DFT results

GGA-PBEsol gives a (110)-oriented Rb2PdCl3I surface (space group No. 38) (10.3 Å thin film) a surface energy of 0.2 J/m².
HSE predicts that a (100)-oriented RuZn3 surface (space group No. 139) (9.3 Å thin film) (remark: doubtful: it includes the strain energy of another functional's geometry) has a surface energy of 1.7 J/m².
GGA-PBEsol predicts that a (100)-oriented Mg5La2Sc surface (space group No. 139) (5.0 Å thin film) (remark: doubtful: the cells may differ in a second way, such as a distortion that only some of them made, so their differences needn't come from the stated change) has a surface energy of 0.9 J/m².
HSE gives a (110)-oriented CrPd4 surface (space group No. 87) (12.9 Å thin film) (remark: not the ground state; doubtful: it includes the strain energy of another functional's geometry) a surface energy of 1.5 J/m².
rev-vdW-DF2 gives a (110)-oriented ScZrRuGa surface (space group No. 99) (6.9 Å thin film) (remark: doubtful: it includes the strain energy of another functional's geometry) a surface energy of 1.8 J/m².
GGA-PBEsol gives the (100) surface of Zr2FeSi2 (space group P4/mbm) (6.1 Å film) a surface energy of 2.4 J/m².
PET-MAD-S 1.6 (machine-learned potential) predicts that the (001) surface of BaIn4Bi2 (space group P42/mnm) (8.0 Å film) has a surface energy of 0.3 J/m².
GGA-PBEsol predicts that a (110)-oriented Mg5Rh4In surface (space group No. 123) (6.6 Å thin film) has a surface energy of 1.5 J/m².
GGA-PBEsol predicts that the (001) surface of VGe (space group P213) (4.8 Å film) has a surface energy of 1.7 J/m².
PET-OMat-S+D3(BJ) (machine-learned potential) predicts that a (100)-oriented Cs2GeI4 surface (space group No. 139) (8.7 Å thin film) has a surface energy of 0.2 J/m².
r²SCAN+rVV10 predicts that a (110)-oriented SrSc4Ni5 surface (space group No. 123) (6.8 Å thin film) has a surface energy of 1.4 J/m².
HSEsol+SOC gives a (10-11)-oriented BaAl2Ti2O8 surface (space group No. 147) (12.3 Å thin film) (remark: doubtful: it includes the strain energy of another functional's geometry) a surface energy of 0.8 J/m².
r²SCAN gives a (100)-oriented CsNaPtAs2 surface (space group No. 63) (13.6 Å thin film) a surface energy of 0.4 J/m².
PET-OMAD-S (machine-learned potential) predicts that the (100) facet of scandium(III) selenide (Sc2Se3) (space group No. 11) (13.0 Å thin film) has a surface energy of 0.7 J/m².
HSE gives a (100)-oriented IrPtNi2Al4 surface (space group No. 107) (10.1 Å thin film) (remark: doubtful: it includes the strain energy of another functional's geometry) a surface energy of 1.6 J/m².
PET-OMat-S (machine-learned potential) predicts that the (010) surface of Nb4Ru5Co (space group C2/m) (8.4 Å film) has a surface energy of 2.3 J/m².
GGA-PBEsol gives the (100) facet of silver aluminum sulfide (AgAlS2) (space group No. 33) (6.6 Å thin film) a surface energy of 0.3 J/m².
GGA-PBEsol gives a (11-20)-oriented AuCrTe2 surface (space group No. 166) (9.9 Å thin film) a surface energy of 0.4 J/m².
TM predicts that a (110)-oriented Mg3PdAu surface (space group No. 63) (9.0 Å thin film) (remark: doubtful: it includes the strain energy of another functional's geometry) has a surface energy of 1.3 J/m².
PET-OMat-S (machine-learned potential) predicts that a (0001)-oriented Pd3AuBi2Sb6 surface (space group No. 148) (11.1 Å thin film) has a surface energy of 0.6 J/m².
BLYP predicts that the (100) surface of Ni7In3 (space group C2/m) (19.5 Å film) (remark: doubtful: it includes the strain energy of another functional's geometry) has a surface energy of 0.7 J/m².
r²SCAN gives a (100)-oriented BaCo2Ge2 surface (space group No. 139) (7.9 Å thin film) (remark: doubtful: it includes the strain energy of another functional's geometry) a surface energy of 1.2 J/m².
HSE03 predicts that a (11-20)-oriented Zr4SnC2Se surface (space group No. 187) (5.1 Å thin film) (remark: doubtful: it includes the strain energy of another functional's geometry) has a surface energy of 2.0 J/m².
DFT-LDA gives a (010)-oriented Sc3Co2Si4 surface (space group No. 12) (3.9 Å thin film) (remark: doubtful: it includes the strain energy of another functional's geometry) a surface energy of 2.2 J/m².
SevenNet-l3i5 (machine-learned potential) gives a (110)-oriented C-type thulium disilicate surface (5.3 Å thin film) (remark: not the ground state) a surface energy of 1.1 J/m².
sX-LDA predicts that a (11-20)-oriented Ca2MgO3 surface (space group No. 164) (9.7 Å thin film) (remark: doubtful: it includes the strain energy of another functional's geometry) has a surface energy of 1.7 J/m².
r²SCAN gives a (100)-oriented PdGaAl surface (space group No. 107) (5.0 Å thin film) a surface energy of 1.2 J/m².
PET-OMat-S (machine-learned potential) gives a (100)-oriented Mn3Ni surface (space group No. 139) (5.2 Å thin film) a surface energy of 2.5 J/m².
GGA-PBEsol predicts that the (100) surface of MgTl2SiSe4 (space group I-42m) (7.9 Å film) has a surface energy of 0.2 J/m².
GGA-PBEsol predicts that a (100)-oriented Li2RaSiS4 surface (space group No. 121) (13.2 Å thin film) has a surface energy of 0.5 J/m².
r²SCAN+SOC gives a (110)-oriented WRu2Zn surface (space group No. 225) (4.3 Å thin film) a surface energy of 2.5 J/m².
rev-vdW-DF2 gives the (110) surface of Ti2TaMn (space group P4/mmm) (12.6 Å film) (remark: doubtful: it includes the strain energy of another functional's geometry) a surface energy of 2.4 J/m².